Computed values

AgAu2Ga2MgY3 [Amm2] | r2SCAN meta-GGA | Y 4d partial density of states at the Fermi level per eV per Y atom: 0.76 | Ag 4d partial density of states at the Fermi level per eV per Ag atom: 0.046 | Au 5d partial density of states at the Fermi level per eV per Au atom: 0.065 | Ga 4s partial density of states at the Fermi level per eV per Ga atom: 0.033 | Ga 4p partial density of states at the Fermi level per eV per Ga atom: 0.48
CrF6KMn [P-31c] | r2SCAN+U shifted to the HSE06 gap | E_onset (direct absorption, α = 1/μm): 5.11 eV | calculated E_onset − E_g: 0.01 eV | E_onset (direct absorption, α = 10/μm): 5.21 eV | direct absorption coefficient at 589 nm: 0.00 per μm | ideal solar cell efficiency for a 0.5 μm thick absorber with direct absorption only: 0.0 %
HfZnZr [Fmmm] | r2SCAN meta-GGA | L*: 81 | CIELAB a*: 2 | CIE b*: 1 | colour coordinate C* (CIELAB): 2
AlBeInS4 [I-4] | r2SCAN shifted to the HSE06 gap | refractive index extrapolated to infinite wavelength: 2.25 | high-frequency relative permittivity: 5.05 | refractive index at 589 nm: 2.34 | double refraction at long wavelengths: 0.000 | Δn at 589 nm: 0.000 | Abbe no.: 19
FeGa2SSe3 [P1] | HSE06 hybrid DFT | calculated minimum direct energy gap: 2.81 eV
CaTaVIr2 [I-4m2] | r2SCAN meta-GGA | bulk modulus K: 161 GPa
GaSi3Sr2 [Fmmm] | r2SCAN meta-GGA | real permittivity ε′ at 633 nm: 0.29 | imaginary part of the dielectric function at 633 nm: 4.2
GeNa2NpO6 [P42/m] | r2SCAN+U | energy above the convex hull: 0.0 meV per atom | ρ_calc: 5.44 g/cm3
BaDyFe4O7 [P21] | r2SCAN+U | m_e*: 20.00 m₀
calcium hexafluorophosphate [P-4m2] | r2SCAN+rVV10 | mean Ca Bader volume: 11.5 Å3 | mean P Bader volume: 2.1 Å3 | mean F Bader volume: 13.7 Å3
La2ScGa [P21/m] | r2SCAN meta-GGA | Ga NQCC (absolute value): 6.88 MHz | highest Ga NQR frequency: 3.47 MHz
K2Sb2Se6Ti [C2/m] | r2SCAN+rVV10 | number of electrons in occupied 5p states per Sb atom: 2.4 | number of electrons in occupied 4p states per Se atom: 4.7 | band center ε_4p − E_VBM of occupied Se states: -2.90 eV
AgCs5F6 [C2/m] | r2SCAN meta-GGA | mean Bader charge on cesium atoms: 0.89 e | mean Bader charge on silver atoms: 0.70 e | mean Bader charge on fluorine atoms: -0.86 e
Hf4N5Ti [I4/m] | r2SCAN meta-GGA | elastic constant C11: 538 GPa | elastic constant C12: 149 GPa | elastic constant C13: 117 GPa | elastic constant C33: 600 GPa | elastic constant C44: 139 GPa | elastic constant C66: 157 GPa
BaCaMgAs2 [Cmc21] | r2SCAN+rVV10 | m_e*: 0.36 m₀
Pu4ZrO10 [R-3m] | r2SCAN+U | calculated minimum direct energy gap: 1.67 eV | calculated E_g (with SOC): 1.15 eV